Simulation summary

HSE06 predicts that monoclinic Ti2SiO6 [Cc] (remark: doubtful: it includes the strain energy of another functional's geometry) has an enthalpy of mixing ΔH_mix from the C2/c end members SiO2 and TiO2 of 5.587 meV atom⁻¹. MACE-MPA-0 (machine-learned potential) predicts that Hf2Nb2TaTi3C8 [P1] has a polycrystalline shear wave velocity of 4.743 km s⁻¹ and a Debye temperature (elastic) of 697.8 K. r2SCAN predicts that the point defect Ta_Nb⁰ in rhombohedral Ca3TaNb3N8 [R-3m] (30-atom cell) has a D(E) averaged from about 0.4 eV below to about 0.4 eV above EF of 0.240 states/eV per atom. r2SCAN predicts that the point defect Ta_Ti (site 3 of 3) in trigonal Ti3VAl2C2 [P-3m1] (16.7% Ta) has an a-axis length of 3.010 Å, a c-axis length of 27.22 Å, a mean dopant-site bond length (CN = 3) of 2.170 Å and a change in cell volume per atom of 0.507 %. LDA+SOC gives PdAuSb2 [P-3m1] a volume per atom of 21 Å³ per atom. r2SCAN predicts that the (100) surface of VCr7 [I4/mmm] (10.0 Å film) has a work function Φ of 4.9 eV. r2SCAN gives trigonal Ba2Rh(11-20) [P-3m1] (6.6 Å film) a work function Φ of 2.2 eV. r2SCAN predicts that a neutral O interstitial in MoIr2Al8 [Immm] (44-atom cell, from the pure elements) has a formation enthalpy of -3.0 eV.